Relaxed structures from a DFT study of GaEt3 adsorbed on bare θ-TaN(0001), ending in Ta

They can include metastable forms and reference structures, such as a clean host or a free molecule. Learned potentials proposed many of the starting structures, and made any amorphous part.

A slab (C6GaH15N36Ta48), relaxed in r2SCAN+rVV10 with the first 36 atoms held:
106
Lattice="10.1499 0 0 -5.0749 8.79 0 0 0 30" pbc="T T F"
Ta 0 0 5
Ta 5.075 0 5
Ta 2.537 1.465 5
Ta 7.612 1.465 5
Ta 0 2.93 5
Ta 5.075 2.93 5
Ta -2.537 4.395 5
Ta 2.537 4.395 5
Ta 0 5.86 5
Ta 5.075 5.86 5
Ta -2.537 7.325 5
Ta 2.537 7.325 5
N 3.383 0 6.44
N 8.458 0 6.44
N 0.846 1.465 6.44
N 5.921 1.465 6.44
N -1.692 2.93 6.44
N 3.383 2.93 6.44
N 0.846 4.395 6.44
N 5.921 4.395 6.44
N -1.692 5.86 6.44
N 3.383 5.86 6.44
N -4.229 7.325 6.44
N 0.846 7.325 6.44
Ta 0 0 7.88
Ta 5.075 0 7.88
Ta 2.537 1.465 7.88
Ta 7.612 1.465 7.88
Ta 0 2.93 7.88
Ta 5.075 2.93 7.88
Ta -2.537 4.395 7.88
Ta 2.537 4.395 7.88
Ta 0 5.86 7.88
Ta 5.075 5.86 7.88
Ta -2.537 7.325 7.88
Ta 2.537 7.325 7.88
N 3.383 0.001 9.322
N 8.456 0.002 9.325
N 0.844 1.467 9.325
N 5.925 1.464 9.325
N 3.382 2.929 9.32
N 8.46 2.925 9.329
N 0.842 4.39 9.325
N 5.922 4.394 9.319
N -1.692 5.858 9.32
N 3.381 5.86 9.321
N -4.229 7.325 9.319
N 0.845 7.325 9.32
Ta -0.002 0.004 10.767
Ta 5.079 0.001 10.767
Ta 2.537 1.469 10.769
Ta 7.614 1.464 10.786
Ta -0.002 2.927 10.785
Ta 5.078 2.929 10.766
Ta -2.536 4.392 10.769
Ta 2.533 4.391 10.764
Ta -0.001 5.858 10.764
Ta 5.074 5.86 10.759
Ta -2.537 7.325 10.76
Ta 2.533 7.326 10.765
N 3.388 0.005 12.175
N 0.855 1.459 12.187
N 5.918 1.463 12.189
N 3.39 2.932 12.181
N 8.462 2.921 12.219
N 0.845 4.394 12.187
N 5.91 4.399 12.167
N -1.692 5.87 12.169
N 3.374 5.856 12.168
N 0.838 7.32 12.18
N 5.919 7.324 12.165
N 3.383 8.777 12.184
Ta 5.032 0.006 13.637
Ta 2.564 1.448 13.648
Ta 5.061 2.943 13.636
Ta 2.55 4.432 13.631
Ta 7.6 4.413 13.617
Ta -0.007 5.88 13.63
Ta 5.075 5.855 13.633
Ta -2.541 7.325 13.637
Ta 2.54 7.287 13.635
Ta 5.106 8.731 13.629
Ta 7.599 1.428 13.746
Ta 0.037 2.94 13.74
H 7.075 0.252 15.297
H 1.296 2.772 15.272
Ga -1.719 2.992 15.831
C 7.611 0.976 16.073
C 0.433 2.787 16.095
H 4.408 8.664 16.375
H 0.537 1.801 16.553
H 6.746 1.274 16.673
H 0.611 4.873 16.713
C 8.562 0.137 16.912
H 5.983 4.778 16.888
C 0.884 3.874 17.065
H 1.972 3.86 17.194
H 3.033 7.981 17.227
H 5.727 3.12 17.396
C 7.806 3.796 17.536
C 6.302 4.026 17.612
H -1.803 4.736 17.656
H 8.845 0.68 17.819
H 0.435 3.716 18.048
H 8.144 3.125 18.334
H 6.003 4.367 18.609

A slab (C6GaH15N36Ta48), relaxed in r2SCAN+rVV10 with the first 36 atoms held:
106
Lattice="10.1499 0 0 -5.0749 8.79 0 0 0 30" pbc="T T F"
Ta 0 0 5
Ta 5.075 0 5
Ta 2.537 1.465 5
Ta 7.612 1.465 5
Ta 0 2.93 5
Ta 5.075 2.93 5
Ta -2.537 4.395 5
Ta 2.537 4.395 5
Ta 0 5.86 5
Ta 5.075 5.86 5
Ta -2.537 7.325 5
Ta 2.537 7.325 5
N 3.383 0 6.44
N 8.458 0 6.44
N 0.846 1.465 6.44
N 5.921 1.465 6.44
N -1.692 2.93 6.44
N 3.383 2.93 6.44
N 0.846 4.395 6.44
N 5.921 4.395 6.44
N -1.692 5.86 6.44
N 3.383 5.86 6.44
N -4.229 7.325 6.44
N 0.846 7.325 6.44
Ta 0 0 7.88
Ta 5.075 0 7.88
Ta 2.537 1.465 7.88
Ta 7.612 1.465 7.88
Ta 0 2.93 7.88
Ta 5.075 2.93 7.88
Ta -2.537 4.395 7.88
Ta 2.537 4.395 7.88
Ta 0 5.86 7.88
Ta 5.075 5.86 7.88
Ta -2.537 7.325 7.88
Ta 2.537 7.325 7.88
N 3.384 -0.001 9.319
N 8.457 0 9.319
N 0.844 1.468 9.322
N 5.92 1.464 9.322
N -1.688 2.929 9.323
N 3.38 2.933 9.323
N 0.845 4.394 9.33
N 5.92 4.394 9.319
N -1.687 5.858 9.323
N 3.38 5.856 9.322
N -4.229 7.324 9.32
N 0.844 7.32 9.323
Ta 10.148 0.002 10.762
Ta 2.535 1.47 10.765
Ta 7.615 1.464 10.765
Ta 0.001 2.932 10.783
Ta 5.074 2.932 10.765
Ta -2.532 4.395 10.765
Ta 2.534 4.394 10.783
Ta 0.002 5.856 10.783
Ta 5.073 5.857 10.761
Ta -2.534 7.325 10.762
Ta 2.535 7.321 10.764
Ta -0.001 8.787 10.764
N 3.379 0.003 12.169
N 0.844 1.458 12.181
N 5.92 1.463 12.167
N 3.389 2.928 12.185
N 8.453 2.925 12.185
N 0.845 4.393 12.225
N 5.926 4.393 12.17
N -1.695 5.864 12.182
N 3.388 5.859 12.18
N 0.844 7.328 12.184
N 5.92 7.323 12.161
N 3.381 8.785 12.171
Ta 5.085 0.019 13.64
Ta 2.558 1.425 13.624
Ta 7.585 1.463 13.64
Ta 5.091 2.908 13.641
Ta 7.569 4.396 13.625
Ta 5.088 5.88 13.631
Ta -2.565 7.327 13.632
Ta 2.558 7.357 13.623
Ta 5.088 8.763 13.631
Ta -0.018 2.889 13.71
Ta 2.583 4.397 13.711
Ta -0.025 5.896 13.712
H -0.585 2.014 15.511
H 3.617 4.33 15.52
H -0.491 6.811 15.531
Ga 0.848 4.389 15.815
C -0.096 2.668 16.325
C 2.809 4.421 16.333
C -0.173 6.06 16.341
H 1.706 1.479 16.635
H -2.105 5.096 16.646
H 2.943 6.573 16.653
H -0.985 2.987 16.876
H 2.973 3.488 16.879
H 0.551 6.664 16.894
C 0.772 1.726 17.15
C 3.19 5.638 17.166
C -1.422 5.776 17.166
H 0.263 0.777 17.352
H 4.266 5.666 17.373
H -1.985 6.692 17.375
H 1.032 2.179 18.11
H -1.159 5.318 18.122
H 2.664 5.633 18.125

A slab (C6GaH15N36Ta48), relaxed in r2SCAN+rVV10 with the first 36 atoms held:
106
Lattice="10.1499 0 0 -5.0749 8.79 0 0 0 30" pbc="T T F"
Ta 0 0 5
Ta 5.075 0 5
Ta 2.537 1.465 5
Ta 7.612 1.465 5
Ta 0 2.93 5
Ta 5.075 2.93 5
Ta -2.537 4.395 5
Ta 2.537 4.395 5
Ta 0 5.86 5
Ta 5.075 5.86 5
Ta -2.537 7.325 5
Ta 2.537 7.325 5
N 3.383 0 6.44
N 8.458 0 6.44
N 0.846 1.465 6.44
N 5.921 1.465 6.44
N -1.692 2.93 6.44
N 3.383 2.93 6.44
N 0.846 4.395 6.44
N 5.921 4.395 6.44
N -1.692 5.86 6.44
N 3.383 5.86 6.44
N -4.229 7.325 6.44
N 0.846 7.325 6.44
Ta 0 0 7.88
Ta 5.075 0 7.88
Ta 2.537 1.465 7.88
Ta 7.612 1.465 7.88
Ta 0 2.93 7.88
Ta 5.075 2.93 7.88
Ta -2.537 4.395 7.88
Ta 2.537 4.395 7.88
Ta 0 5.86 7.88
Ta 5.075 5.86 7.88
Ta -2.537 7.325 7.88
Ta 2.537 7.325 7.88
N 3.383 0.001 9.32
N 8.456 0.001 9.325
N 0.843 1.468 9.324
N 5.925 1.465 9.324
N -1.69 2.925 9.329
N 3.382 2.93 9.32
N 0.843 4.39 9.325
N 5.921 4.394 9.32
N -1.692 5.857 9.32
N 3.381 5.86 9.322
N 0.846 7.324 9.32
N 5.92 7.324 9.319
Ta -0.003 0.004 10.766
Ta 5.079 0 10.764
Ta 2.537 1.469 10.765
Ta 7.615 1.464 10.785
Ta -0.002 2.928 10.787
Ta 5.078 2.93 10.765
Ta 2.533 4.391 10.768
Ta 7.613 4.392 10.77
Ta -0.001 5.857 10.766
Ta 5.073 5.859 10.761
Ta -2.537 7.324 10.759
Ta 2.533 7.326 10.769
N 3.388 0.004 12.168
N 0.854 1.46 12.184
N 5.919 1.463 12.186
N 3.39 2.93 12.18
N 8.461 2.92 12.219
N 0.846 4.395 12.19
N 5.909 4.4 12.17
N -1.692 5.869 12.167
N 3.373 5.856 12.175
N 0.837 7.32 12.181
N 5.919 7.324 12.165
N 3.383 8.776 12.188
Ta 5.032 0.004 13.628
Ta 2.568 1.445 13.634
Ta 5.061 2.941 13.632
Ta 2.549 4.432 13.64
Ta 7.599 4.411 13.619
Ta -0.009 5.88 13.633
Ta 5.074 5.86 13.638
Ta -2.538 7.321 13.633
Ta 2.541 7.292 13.649
Ta -5.038 8.734 13.627
Ta 7.582 1.437 13.736
Ta 0.037 2.921 13.751
H 7.115 0.255 15.275
H 1.324 2.808 15.286
Ga 8.387 2.966 15.833
C 7.534 0.997 16.104
C 0.42 2.699 16.059
H 0.48 0.532 16.382
H 8.345 0.414 16.547
H 5.628 1.849 16.736
H 0.574 3.604 16.655
C 0.686 1.47 16.913
H -2.129 5.978 16.896
C 6.371 1.127 17.085
H 5.857 0.169 17.22
H 1.731 1.417 17.24
H -0.534 5.408 17.346
C -2.117 3.907 17.545
C -1.596 5.337 17.602
H 6.952 3.883 17.695
H 0.067 1.495 17.815
H 6.732 1.446 18.064
H -1.669 3.292 18.334
H -1.716 5.762 18.603

A slab (C6GaH15N36Ta48), relaxed in r2SCAN+rVV10 with the first 36 atoms held:
106
Lattice="10.1499 0 0 -5.0749 8.79 0 0 0 30" pbc="T T F"
Ta 0 0 5
Ta 5.075 0 5
Ta 2.537 1.465 5
Ta 7.612 1.465 5
Ta 0 2.93 5
Ta 5.075 2.93 5
Ta -2.537 4.395 5
Ta 2.537 4.395 5
Ta 0 5.86 5
Ta 5.075 5.86 5
Ta -2.537 7.325 5
Ta 2.537 7.325 5
N 3.383 0 6.44
N 8.458 0 6.44
N 0.846 1.465 6.44
N 5.921 1.465 6.44
N -1.692 2.93 6.44
N 3.383 2.93 6.44
N 0.846 4.395 6.44
N 5.921 4.395 6.44
N -1.692 5.86 6.44
N 3.383 5.86 6.44
N -4.229 7.325 6.44
N 0.846 7.325 6.44
Ta 0 0 7.88
Ta 5.075 0 7.88
Ta 2.537 1.465 7.88
Ta 7.612 1.465 7.88
Ta 0 2.93 7.88
Ta 5.075 2.93 7.88
Ta -2.537 4.395 7.88
Ta 2.537 4.395 7.88
Ta 0 5.86 7.88
Ta 5.075 5.86 7.88
Ta -2.537 7.325 7.88
Ta 2.537 7.325 7.88
N 8.459 0.001 9.32
N 0.844 1.464 9.321
N 5.92 1.464 9.321
N -1.693 2.931 9.324
N 3.383 2.93 9.32
N 0.843 4.396 9.321
N 5.923 4.395 9.325
N -1.694 5.857 9.328
N 3.383 5.859 9.319
N -4.226 7.324 9.324
N 0.844 7.322 9.321
N -1.695 8.786 9.321
Ta 0.003 0 10.769
Ta 2.538 1.463 10.762
Ta 7.612 1.466 10.767
Ta -0.002 2.932 10.767
Ta 5.077 2.93 10.766
Ta -2.537 4.394 10.781
Ta 2.538 4.397 10.761
Ta -0.005 5.859 10.776
Ta 5.076 5.86 10.77
Ta -2.538 7.322 10.778
Ta 2.535 7.325 10.762
Ta -0.002 8.786 10.761
N 3.384 0.004 12.181
N 8.458 0.004 12.18
N 0.848 1.469 12.176
N 5.914 1.452 12.173
N -1.688 2.922 12.184
N 3.387 2.93 12.176
N 0.849 4.401 12.184
N 5.915 4.39 12.195
N -1.693 5.85 12.202
N 3.368 5.861 12.169
N -4.224 7.328 12.198
N 0.848 7.324 12.178
Ta 0.007 0.011 13.65
Ta 5.087 0.023 13.617
Ta 7.629 1.431 13.641
Ta 2.542 1.479 13.635
Ta 0.039 2.92 13.644
Ta 5.021 2.915 13.638
Ta 2.533 4.41 13.633
Ta 5.046 5.863 13.623
Ta 2.551 7.339 13.633
Ta 7.584 4.318 13.741
Ta 0.018 5.851 13.669
Ta -2.507 7.322 13.687
H -0.907 7.294 14.964
H 7.006 2.958 15.122
Ga -3.466 6.019 15.834
C 7.434 3.779 15.941
C -1.523 6.842 15.923
H -0.999 5.893 16.128
H -0.581 3.423 16.297
H 6.529 3.735 16.561
C -1.553 3.306 16.793
H -1.809 8.781 16.855
C -1.241 7.865 17.02
H 8.497 2.261 17.099
H 3.774 5.928 17.095
H -0.18 8.125 17.083
H 4.511 4.386 17.478
C 5.872 6.09 17.637
H -1.525 3.907 17.71
C 4.496 5.444 17.756
H 5.824 7.157 17.877
H -1.539 7.445 17.984
H 6.583 5.64 18.338
H 4.115 5.506 18.78

A slab (C6GaH15N36Ta48), relaxed in r2SCAN+rVV10 with the first 36 atoms held:
106
Lattice="10.1499 0 0 -5.0749 8.79 0 0 0 30" pbc="T T F"
Ta 0 0 5
Ta 5.075 0 5
Ta 2.537 1.465 5
Ta 7.612 1.465 5
Ta 0 2.93 5
Ta 5.075 2.93 5
Ta -2.537 4.395 5
Ta 2.537 4.395 5
Ta 0 5.86 5
Ta 5.075 5.86 5
Ta -2.537 7.325 5
Ta 2.537 7.325 5
N 3.383 0 6.44
N 8.458 0 6.44
N 0.846 1.465 6.44
N 5.921 1.465 6.44
N -1.692 2.93 6.44
N 3.383 2.93 6.44
N 0.846 4.395 6.44
N 5.921 4.395 6.44
N -1.692 5.86 6.44
N 3.383 5.86 6.44
N -4.229 7.325 6.44
N 0.846 7.325 6.44
Ta 0 0 7.88
Ta 5.075 0 7.88
Ta 2.537 1.465 7.88
Ta 7.612 1.465 7.88
Ta 0 2.93 7.88
Ta 5.075 2.93 7.88
Ta -2.537 4.395 7.88
Ta 2.537 4.395 7.88
Ta 0 5.86 7.88
Ta 5.075 5.86 7.88
Ta -2.537 7.325 7.88
Ta 2.537 7.325 7.88
N 0.844 1.462 9.323
N 5.92 1.461 9.324
N 3.382 2.929 9.318
N 8.456 2.929 9.321
N 0.844 4.396 9.32
N 5.919 4.393 9.32
N -1.695 5.863 9.326
N 3.385 5.861 9.322
N -4.228 7.327 9.33
N 0.846 7.326 9.325
N -1.692 8.785 9.329
N 3.388 8.788 9.326
Ta 0.003 0.001 10.781
Ta 2.536 1.464 10.761
Ta 7.616 1.462 10.766
Ta -0.005 2.928 10.761
Ta 5.072 2.924 10.761
Ta 2.537 4.396 10.758
Ta 7.61 4.396 10.763
Ta -0.003 5.863 10.766
Ta 5.076 5.86 10.768
Ta -2.541 7.327 10.789
Ta 2.542 7.324 10.77
Ta 0.002 8.786 10.777
N 8.469 0 12.201
N 0.841 1.479 12.175
N 5.926 1.455 12.186
N 3.379 2.937 12.16
N 8.449 2.937 12.178
N 0.844 4.386 12.167
N 5.922 4.365 12.173
N -1.696 5.861 12.191
N 3.376 5.857 12.177
N 0.857 7.317 12.186
N 5.913 7.336 12.215
N -1.684 8.785 12.213
Ta 2.535 1.519 13.638
Ta 7.579 1.464 13.63
Ta 5.084 2.929 13.635
Ta 0.002 2.976 13.628
Ta 2.521 4.388 13.631
Ta 7.588 4.383 13.635
Ta 0.01 5.838 13.624
Ta 5.085 5.831 13.62
Ta 2.553 7.316 13.646
Ta -0.019 0.054 13.726
Ta -2.542 7.332 13.695
Ta 0.035 8.784 13.676
H -0.838 7.156 14.652
C 3.398 0.41 15.206
H -0.259 1.245 15.461
H 2.76 1.305 15.549
Ga 5.024 7.233 15.839
C -0.179 0.447 16.278
H -0.116 8.269 16.418
C -1.118 8.702 16.526
H 7.829 0.364 16.66
H 0.746 0.719 16.794
H -1.742 7.9 16.942
H 4.793 4.241 16.967
H 6.479 4.686 17.143
C 8.751 0.659 17.172
H 4.021 0.725 17.253
H 8.643 1.708 17.463
C 5.485 4.833 17.573
C 5.087 6.302 17.584
H 4.082 6.429 18.002
H 8.829 0.067 18.087
H 5.764 6.893 18.21
H 5.492 4.415 18.584

A slab (C6GaH15N36Ta48), relaxed in r2SCAN+rVV10 with the first 36 atoms held:
106
Lattice="10.1499 0 0 -5.0749 8.79 0 0 0 30" pbc="T T F"
Ta 0 0 5
Ta 5.075 0 5
Ta 2.537 1.465 5
Ta 7.612 1.465 5
Ta 0 2.93 5
Ta 5.075 2.93 5
Ta -2.537 4.395 5
Ta 2.537 4.395 5
Ta 0 5.86 5
Ta 5.075 5.86 5
Ta -2.537 7.325 5
Ta 2.537 7.325 5
N 3.383 0 6.44
N 8.458 0 6.44
N 0.846 1.465 6.44
N 5.921 1.465 6.44
N -1.692 2.93 6.44
N 3.383 2.93 6.44
N 0.846 4.395 6.44
N 5.921 4.395 6.44
N -1.692 5.86 6.44
N 3.383 5.86 6.44
N -4.229 7.325 6.44
N 0.846 7.325 6.44
Ta 0 0 7.88
Ta 5.075 0 7.88
Ta 2.537 1.465 7.88
Ta 7.612 1.465 7.88
Ta 0 2.93 7.88
Ta 5.075 2.93 7.88
Ta -2.537 4.395 7.88
Ta 2.537 4.395 7.88
Ta 0 5.86 7.88
Ta 5.075 5.86 7.88
Ta -2.537 7.325 7.88
Ta 2.537 7.325 7.88
N 0.843 1.464 9.322
N 5.919 1.465 9.321
N 3.384 2.93 9.324
N 8.455 2.932 9.325
N 0.845 4.395 9.323
N 5.922 4.397 9.329
N -1.692 5.857 9.329
N 3.387 5.858 9.324
N 0.846 7.322 9.322
N 5.921 7.322 9.324
N -1.695 8.789 9.321
N 3.382 8.789 9.322
Ta 2.535 1.465 10.762
Ta 7.61 1.465 10.764
Ta -0.005 2.932 10.766
Ta 5.077 2.932 10.77
Ta -2.538 4.397 10.784
Ta 2.541 4.394 10.767
Ta 0.003 5.857 10.77
Ta 5.08 5.86 10.778
Ta -2.538 7.324 10.768
Ta 2.542 7.322 10.764
Ta -0.004 8.788 10.76
Ta 5.071 8.786 10.764
N 3.381 0.004 12.176
N 8.45 0.007 12.182
N 5.924 1.446 12.177
N 0.836 1.458 12.177
N 3.381 2.92 12.18
N 8.454 2.928 12.19
N 0.852 4.38 12.176
N 5.923 4.402 12.218
N -1.684 5.853 12.214
N 3.387 5.861 12.193
N -4.223 7.34 12.186
N 0.856 7.335 12.173
Ta 0.012 0.039 13.638
Ta 5.099 0.009 13.627
Ta 2.537 1.437 13.644
Ta 7.598 1.465 13.637
Ta -0.011 2.882 13.628
Ta 5.062 2.908 13.63
Ta 2.527 4.374 13.633
Ta 0.024 5.864 13.639
Ta 2.498 7.339 13.639
Ta 7.597 4.395 13.723
Ta 5.029 5.913 13.695
Ta -2.536 7.34 13.662
H 0.844 4.365 14.748
C -1.697 5.959 15.123
H 4.324 7.184 15.185
H -2.016 6.949 15.591
H -2.064 3.864 15.744
Ga 4.784 4.366 15.806
C 4.491 6.432 16.089
C -1.831 4.901 16.188
H 3.458 6.343 16.453
H -0.892 4.681 16.702
H -3.773 7.263 16.793
H -2.618 5.109 16.918
C 5.349 7.135 17.13
H 2.567 2.987 17.363
H 4.96 8.128 17.373
H 5.059 2.549 17.54
C 4.653 3.56 17.604
C 3.198 3.537 18.067
H 5.356 6.552 18.055
H 2.781 4.544 18.158
H 5.283 4.127 18.295
H 3.097 3.054 19.044

A slab (C6GaH15N36Ta48), relaxed in r2SCAN+rVV10 with the first 36 atoms held:
106
Lattice="10.1499 0 0 -5.0749 8.79 0 0 0 30" pbc="T T F"
Ta 0 0 5
Ta 5.075 0 5
Ta 2.537 1.465 5
Ta 7.612 1.465 5
Ta 0 2.93 5
Ta 5.075 2.93 5
Ta -2.537 4.395 5
Ta 2.537 4.395 5
Ta 0 5.86 5
Ta 5.075 5.86 5
Ta -2.537 7.325 5
Ta 2.537 7.325 5
N 3.383 0 6.44
N 8.458 0 6.44
N 0.846 1.465 6.44
N 5.921 1.465 6.44
N -1.692 2.93 6.44
N 3.383 2.93 6.44
N 0.846 4.395 6.44
N 5.921 4.395 6.44
N -1.692 5.86 6.44
N 3.383 5.86 6.44
N -4.229 7.325 6.44
N 0.846 7.325 6.44
Ta 0 0 7.88
Ta 5.075 0 7.88
Ta 2.537 1.465 7.88
Ta 7.612 1.465 7.88
Ta 0 2.93 7.88
Ta 5.075 2.93 7.88
Ta -2.537 4.395 7.88
Ta 2.537 4.395 7.88
Ta 0 5.86 7.88
Ta 5.075 5.86 7.88
Ta -2.537 7.325 7.88
Ta 2.537 7.325 7.88
N 8.459 0 9.326
N 0.844 1.463 9.327
N 5.924 1.464 9.323
N 3.383 2.928 9.32
N 8.456 2.931 9.326
N 0.844 4.393 9.32
N 5.923 4.395 9.327
N -1.695 5.857 9.323
N 3.383 5.86 9.322
N 0.847 7.325 9.324
N 5.917 7.325 9.323
N -1.692 8.789 9.319
Ta 5.078 0 10.763
Ta 10.147 0 10.775
Ta 2.536 1.462 10.765
Ta 7.617 1.467 10.775
Ta -0.002 2.933 10.767
Ta 5.078 2.929 10.766
Ta -2.538 4.396 10.78
Ta 2.536 4.392 10.761
Ta -0.001 5.86 10.764
Ta 5.076 5.857 10.773
Ta -2.543 7.323 10.761
Ta 2.54 7.325 10.77
N 0.849 1.46 12.204
N 5.933 1.454 12.186
N -1.688 2.944 12.193
N 3.368 2.931 12.163
N 0.852 4.4 12.171
N 5.93 4.397 12.205
N -1.689 5.87 12.181
N 3.383 5.851 12.186
N 0.845 7.32 12.18
N 5.914 7.323 12.181
N -1.693 8.779 12.165
N 3.388 8.788 12.2
Ta 2.566 1.458 13.641
Ta 7.583 1.475 13.648
Ta 5.032 2.924 13.614
Ta 2.548 4.414 13.625
Ta 0.003 5.869 13.633
Ta -2.52 7.339 13.613
Ta 2.539 7.32 13.646
Ta -0.031 8.779 13.636
Ta 0 2.92 13.654
Ta -2.495 4.399 13.737
Ta 5.059 5.863 13.651
Ta 5.065 8.768 13.697
H 1.67 8.783 14.677
C 0.735 1.567 15.126
H -1.343 4.773 15.52
H 0.401 2.556 15.596
Ga 6.233 3.684 15.839
H -4.658 8.285 15.792
C 0.671 0.528 16.211
C -2.14 4.595 16.314
H -2.771 6.66 16.474
H 1.64 0.336 16.68
H 3.347 2.76 16.924
H -1.667 3.813 16.918
H -0.087 0.749 16.968
H 4.397 1.366 17.1
C -2.328 5.881 17.104
C 4.15 2.338 17.535
H -1.382 6.27 17.493
C 5.361 3.26 17.566
H 5.095 4.233 17.994
H -3.002 5.729 17.952
H 6.155 2.846 18.198
H 3.756 2.167 18.542

A slab (C6GaH15N36Ta48), relaxed in rev-vdW-DF2 with the first 36 atoms held:
106
Lattice="10.1844 0 0 -5.0922 8.8199 0 0 0 30.102" pbc="T T F"
Ta 0 0 5.017
Ta 5.092 0 5.017
Ta 2.546 1.47 5.017
Ta 7.638 1.47 5.017
Ta 0 2.94 5.017
Ta 5.092 2.94 5.017
Ta -2.546 4.41 5.017
Ta 2.546 4.41 5.017
Ta 0 5.88 5.017
Ta 5.092 5.88 5.017
Ta -2.546 7.35 5.017
Ta 2.546 7.35 5.017
N 3.394 0 6.462
N 8.487 0 6.462
N 0.849 1.47 6.462
N 5.941 1.47 6.462
N -1.698 2.94 6.462
N 3.395 2.94 6.462
N 0.849 4.41 6.462
N 5.941 4.41 6.462
N -1.698 5.88 6.462
N 3.394 5.88 6.462
N -4.243 7.35 6.462
N 0.849 7.35 6.462
Ta 0 0 7.907
Ta 5.092 0 7.907
Ta 2.546 1.47 7.907
Ta 7.638 1.47 7.907
Ta 0 2.94 7.907
Ta 5.092 2.94 7.907
Ta -2.546 4.41 7.907
Ta 2.546 4.41 7.907
Ta 0 5.88 7.907
Ta 5.092 5.88 7.907
Ta -2.546 7.35 7.907
Ta 2.546 7.35 7.907
N 3.395 0.001 9.353
N 8.484 0.002 9.357
N 0.846 1.473 9.356
N 5.946 1.47 9.356
N -1.695 2.936 9.361
N 3.394 2.94 9.352
N 0.846 4.405 9.357
N 5.942 4.409 9.352
N -1.698 5.878 9.352
N 3.393 5.88 9.354
N -4.244 7.35 9.351
N 0.849 7.349 9.352
Ta -0.003 0.004 10.803
Ta 5.097 0.001 10.8
Ta 2.545 1.474 10.801
Ta 7.641 1.469 10.822
Ta -0.002 2.938 10.822
Ta 5.095 2.94 10.801
Ta -2.545 4.407 10.806
Ta 2.542 4.407 10.803
Ta 0 5.877 10.802
Ta 5.091 5.88 10.797
Ta -2.546 7.35 10.795
Ta 2.542 7.352 10.805
N 3.399 0.005 12.208
N 0.856 1.467 12.226
N 5.942 1.469 12.231
N 3.4 2.94 12.22
N 0.847 4.408 12.233
N 5.929 4.414 12.21
N -1.697 5.889 12.208
N 3.385 5.877 12.215
N 0.842 7.347 12.221
N 5.94 7.349 12.205
N 3.394 8.809 12.23
N 8.492 2.928 12.262
Ta 5.051 0.004 13.67
Ta 2.574 1.447 13.675
Ta 5.076 2.951 13.676
Ta 2.558 4.445 13.682
Ta 7.622 4.433 13.658
Ta -0.006 5.901 13.676
Ta 5.09 5.881 13.68
Ta -2.546 7.347 13.677
Ta 2.556 7.318 13.688
Ta -5.058 8.767 13.669
Ta 7.612 1.446 13.782
Ta 0.033 2.93 13.793
H 7.15 0.271 15.353
H 1.32 2.823 15.352
Ga 8.403 3.013 15.887
C 0.415 2.738 16.126
C 7.539 1.034 16.175
H 0.476 0.569 16.472
H 8.359 0.464 16.639
H 0.572 3.661 16.709
H 5.597 1.865 16.764
H -2.039 6.039 16.936
C 0.674 1.519 17.002
C 6.361 1.168 17.143
H 5.864 0.195 17.305
H 1.723 1.473 17.345
H -0.493 5.409 17.518
C -2.151 3.967 17.609
H 6.939 3.978 17.721
C -1.582 5.381 17.69
H 0.041 1.55 17.905
H 6.704 1.527 18.125
H -1.746 3.326 18.411
H -1.764 5.825 18.683

A slab (C6GaH15N36Ta48), relaxed in vdW-DF2 with the first 36 atoms held:
106
Lattice="10.427 0 0 -5.2135 9.03 0 0 0 30.819" pbc="T T F"
Ta 0 0 5.137
Ta 5.214 0 5.137
Ta 2.606 1.505 5.137
Ta 7.82 1.505 5.137
Ta 0 3.01 5.137
Ta 5.214 3.01 5.137
Ta -2.606 4.515 5.137
Ta 2.606 4.515 5.137
Ta 0 6.02 5.137
Ta 5.213 6.02 5.137
Ta -2.606 7.525 5.137
Ta 2.606 7.525 5.137
N 3.475 0 6.616
N 8.689 0 6.616
N 0.869 1.505 6.616
N 6.083 1.505 6.616
N -1.738 3.01 6.616
N 3.475 3.01 6.616
N 0.869 4.515 6.616
N 6.083 4.515 6.616
N -1.738 6.02 6.616
N 3.475 6.02 6.616
N -4.345 7.525 6.616
N 0.869 7.525 6.616
Ta 0 0 8.095
Ta 5.214 0 8.095
Ta 2.606 1.505 8.095
Ta 7.82 1.505 8.095
Ta 0 3.01 8.095
Ta 5.214 3.01 8.095
Ta -2.606 4.515 8.095
Ta 2.606 4.515 8.095
Ta 0 6.02 8.095
Ta 5.213 6.02 8.095
Ta -2.606 7.525 8.095
Ta 2.606 7.525 8.095
N 3.475 0 9.577
N 8.688 0 9.576
N 0.868 1.506 9.576
N 6.083 1.505 9.581
N -1.738 3.009 9.579
N 3.476 3.01 9.575
N 0.867 4.513 9.579
N 6.083 4.513 9.578
N -1.737 6.018 9.576
N 3.474 6.019 9.574
N -4.345 7.525 9.577
N 0.867 7.524 9.575
Ta -0.001 0.001 11.06
Ta 5.214 0.003 11.066
Ta 2.606 1.509 11.061
Ta 7.822 1.503 11.069
Ta -0.002 3.01 11.069
Ta 5.216 3.01 11.066
Ta -2.603 4.515 11.067
Ta 2.604 4.515 11.06
Ta -0.002 6.018 11.063
Ta 5.215 6.018 11.059
Ta -2.606 7.526 11.061
Ta 2.603 7.522 11.058
N 0.871 1.506 12.511
N 6.085 1.507 12.525
N -1.732 3.008 12.522
N 3.472 3.017 12.499
N 0.863 4.506 12.528
N 6.084 4.516 12.505
N -1.739 6.023 12.509
N 3.474 6.02 12.499
N -4.346 7.526 12.501
N 0.862 7.523 12.505
N -1.741 9.028 12.501
N 3.48 9.019 12.497
Ta 0.016 0.001 14.008
Ta 2.626 1.468 14.006
Ta 7.835 1.518 14.038
Ta 5.183 3.018 14.036
Ta 2.645 4.508 14.017
Ta 7.775 4.515 14.025
Ta 5.196 6.023 14.014
Ta -0.032 6.052 14.026
Ta -2.602 7.508 14.022
Ta 2.624 7.549 13.999
Ta -0.006 8.998 14.027
Ta 0.007 3.01 14.061
C 0.897 4.558 15.768
H 1.975 4.688 16.077
H 0.462 5.551 16.084
H -0.187 2.612 16.241
Ga 6.488 2.218 16.349
C 0.294 3.496 16.732
H 8.778 0.961 17.029
H 4.219 3.405 17.112
H -0.496 3.93 17.346
H 1.069 3.059 17.365
C 7.882 1.271 17.567
C 5.131 3.113 17.631
H 6.014 5.117 17.64
H 1.755 8.312 17.577
C 7.248 0.066 18.289
H 8.175 2.051 18.28
H 4.869 2.317 18.338
C 5.769 4.319 18.348
H 6.346 0.346 18.84
H 6.691 4.045 18.869
H 2.733 8.653 19.007
H 5.088 4.744 19.094
